amorphous SiO2 with 4.1 OH/nm², reaction [C5H7O2]* + MoF6 → F* + [C5H7O2]MoF5* at a full inhibitor layer of acetylacetone (enol) (bound by Hacac → C5H7O2* + H*; 0.7 per nm²), supercell area 1.45 nm², p_gas = 10 Pa by transition-state theory on r²SCAN+rVV10 (remark: not checked against measurements; an unconfirmed saddle; one patch of a glass that a learned potential made; the slab has a lower form; with estimated vibrations) => log10 of the prefactor of the reaction from the adsorbed state in s⁻¹ (400 °C) 12.4, log10 of the rate constant of the reaction from the adsorbed state in s⁻¹ (400 °C) 5.6
clean Mo(110) surface, reaction [C2H3O]* + Hf(NMe2)4 → NMe2* + [C2H3O]Hf(NMe2)3* (Hf(NMe2)4 = tetrakis(dimethylamido)hafnium) at a full inhibitor layer of acetic acid (bound by AcOH → C2H3O* + O* + ½ H2; 3.9 per nm²), supercell area 1.54 nm², p_gas = 10 Pa by transition-state theory on r²SCAN+rVV10 (remark: not checked against measurements; with estimated vibrations) => log10 of the prefactor of the reaction from the adsorbed state in s⁻¹ (250 °C) 9.1, log10 of the rate constant of the reaction from the adsorbed state in s⁻¹ (250 °C) 2.3
bare Ru(0001), reaction Ru(PhEt)(Et-chd) → Ru(PhEt)* + Et-chd* (Ru(PhEt)(Et-chd) = (1-ethyl-1,4-cyclohexadiene)(ethylbenzene)ruthenium) at a full inhibitor layer of acetic acid (bound by AcOH → C2H3O2* + ½ H2; 7.6 per nm²), 1.57 nm² cell, gas at 10 Pa by transition-state theory on r²SCAN+rVV10 (remark: not checked against measurements; a structure isn't fully relaxed; a surface atom is drawn up, over an unknown barrier; from a constrained structure, not a true saddle; its electronic state is in doubt; with estimated vibrations) => log10 of the prefactor of the reaction from the adsorbed state in s⁻¹ (250 °C) 15.0, log10 of the rate constant of the reaction from the adsorbed state in s⁻¹ (250 °C) -46.4
hydroxylated m-ZrO2(-111) with 4.5 bridging OH/nm², reaction [C2H3O2]* + Ru(tmm)(CO)3 → [C2H3O2]Ru(tmm)(CO)2* + CO (Ru(tmm)(CO)3 = tricarbonyl(trimethylenemethane)ruthenium) at a full inhibitor layer of acetic acid (bound by AcOH + OH* → C2H3O2* + H2O; 4.5 per nm²), less one molecule per cell,, supercell area 1.33 nm², p_gas = 10 Pa by transition-state theory on r²SCAN+rVV10 (remark: not checked against measurements; an unconfirmed saddle; with estimated vibrations) => log10 of the prefactor of the reaction from the adsorbed state in s⁻¹ (250 °C) 13.2, log10 of the rate constant of the reaction from the adsorbed state in s⁻¹ (250 °C) -6.0